First-principles data

Compound & Symmetry & Case & Method & Remark & Result \\
\hline
Th$_{2}$Ge & I4/mcm & (101) face, 9.3 Å film & HSE & - & workfunction 3.03 eV \\
ordered In$_{0.75}$Ga$_{0.25}$Se & Pmm2 & Hg-for-Ga substitution, 1 in 4 & MACE-MPA-0+D3(BJ) (machine-learned potential) & - & energy of substitution 0.89 eV \\
Zn7SSe6 & Imm2 & neutral Zn vacancy (site 2 of 4), 28-atom cell & SOGGA & doubtful & total spin magnetic moment of the cell 0.231 μB; maximum site-projected spin moment 0.070 μB \\
MnHgSe$_{2}$ & R$\bar{3}$m & (11$\bar{2}$0) face, 5.0 Å film & r²SCAN & - & workfunction 5.33 eV \\
SrCaHgAs$_{2}$ & Cmc2$_{1}$ & - & MACE-MPA-0 (machine-learned potential) & - & bulk modulus B 45 GPa \\
Sr$_{3}$Cu$_{2}$Ge$_{3}$ & Cmcm & (010) face, 11.4 Å film & HSE12s & doubtful: it includes the strain energy of another functional's geometry & surface energy γ 0.81 J/m^2 \\
Zr$_{3}$Si$_{5}$C$_{8}$ & P3m1 & B-for-C substitution (site 5 of 8), 1 in 24 & r2SCAN+D3(BJ) & - & total spin magnetic moment of the cell 1 μB; maximum site-projected spin moment 0.333 μB \\
CaSiN$_{2}$ & I$\bar{4}$2d & (110) face, 7.4 Å film & MS1 & - & EA 1.42 eV \\
Co$_{3}$Cu & R$\bar{3}$m & (11$\bar{2}$0) face, 6.1 Å film & HISS & doubtful: the cells may be in different spin or electronic states, so their differences needn't come from the stated change & DOS within ~0.2 eV of E$_{F}$ 0.168 states/eV per atom; spin polarisation in the vicinity of the Fermi level 24.53 %; maximum site-projected spin moment 2.274 μB \\
Cu$_{2}$Ni$_{3}$Ge$_{2}$ & R$\bar{3}$m & - & r²SCAN & - & cell length a 3.963 Å; c-axis lattice parameter 18.67 Å; density ρ 8.796 g/cm3; average nearest-neighbour interatomic distance 2.392 Å; shortest nearest-neighbor distance 2.293 Å \\
CaPd$_{6}$Cu$_{6}$ & C2/m & neutral Cu vacancy defect (site 2 of 2), 26-atom cell, from the pure elements & HSE & doubtful: it includes the strain energy of another functional's geometry & formation energy E$_{f}$ 1.11 eV \\
Ta$_{5}$Nb$_{4}$Pd & P4/mmm & neutral Ta vacancy defect (next to 8 Nb and 6 Ta), 40-atom cell & rMS-RPBEl & - & DOS within ~0.4 eV of E$_{F}$ 1.107 states/eV per atom \\
CaAl$_{2}$S$_{2}$Se$_{2}$ & Cccm & - & DFT-LDA & - & theoretical widest gap in the density of states around E$_{F}$ 3.052 eV; theoretical HOMO-LUMO energy gap ΔE$_{HL}$ 3.052 eV \\
BaCu$_{2}$Ge & C2/m & - & MS1 & - & DOS within ~0.4 eV of E$_{F}$ 0.400 states/eV per atom \\
BaSb3 & C2/m & Si substituting for Sb (3-fold site), 1 in 24 & optB88-vdW & doubtful: it includes the strain energy of another functional's geometry & energy of substitution 0.60 eV \\
Sr2La2O5 & Cmce & - & GGA-PBEsol & - & theoretical energy band gap 3.40 eV \\
La$_{2}$Sc$_{2}$O$_{4}$SeS & Amm2 & - & SevenNet-0 (machine-learned potential) & - & mean atomic volume 17.9 Å³/atom \\
TaWMo$_{2}$ & Immm & (010) face, 11.2 Å film & r²SCAN & - & surface energy γ 3.13 J/m^2 \\
BaMgAuGa$_{2}$ & Imm2 & (010) face, 11.4 Å film & HSE & - & DOS within ~0.2 eV of E$_{F}$ 0.510 states/eV per atom \\
ordered Hf$_{0.75}$Ti$_{0.25}$Se$_{1.5}$Te$_{0.5}$ & P2/m & - & r2SCAN+D3(BJ) & - & cell length a 6.503 Å; b 3.742 Å; c-axis lattice parameter 12.71 Å \\
Ta$_{3}$W$_{2}$Mo$_{2}$P$_{7}$ & P3m1 & Mn-for-W substitution (site 1 of 2), 1 in 6 & mBEEF & - & DOS within ~0.4 eV of E$_{F}$ 0.355 states/eV per atom \\
Ni10Ag2ZnSb3 & Pmm2 & close pair & BEEF-vdW & doubtful: it includes the strain energy of another functional's geometry & pair interaction energy (negative = attractive) -0.762 eV \\
TaS2 & R-3m & Mo substituting for Ta, 1 in 8 & r2SCAN+D3(BJ)-ATM+SOC & - & DOS within ~0.4 eV of E$_{F}$ 0.473 states/eV per atom \\
Ir$_{2}$Pt & Cmcm & (001) face, 9.6 Å film & r2SCAN+rVV10 & - & workfunction 5.76 eV \\
MgCu$_{3}$Zn$_{2}$ & P6$_{3}$/mmc & (10$\bar{1}$0) face, 7.2 Å film & HSE03 & doubtful: it includes the strain energy of another functional's geometry & surface energy γ 1.36 J/m^2 \\
ZrIrGe & Pnma & - & rev-vdW-DF2 & - & mean atomic volume 16.9 Å³/atom \\
Sn$_{2}$ZnO$_{3}$ & Pmn2$_{1}$ & two-dimensional (2D) nanosheet, 1 layer & rVV10 & - & cleavage energy 0.21 J/m^2 \\
Ni$_{3}$Al$_{2}$ & Fdd2 & - & SOGGA & - & DOS within ~0.2 eV of E$_{F}$ 0.570 states/eV per atom \\
BaThP$_{2}$O$_{8}$ & C2/c & neutral P vacancy defect, 48-atom cell & r²SCAN & doubtful: the cell isn't fully relaxed & total spin magnetic moment of the cell 1 μB; maximum site-projected spin moment 0.320 μB \\
TiRhP & P-62m & (10-10) surface, 10.8 Å film & HSE & - & theoretical energy band gap 0.00 eV \\
VFe4Pt5 & P4/mmm & (110) surface, 7.6 Å film & GGA-PBEsol & doubtful & theoretical energy band gap 0.00 eV \\
Co$_{7}$Ge$_{3}$ & C2/m & - & MACE-MPA-0 (machine-learned potential) & without LO-TO splitting & highest optical phonon frequency at Γ 274 cm^-1 \\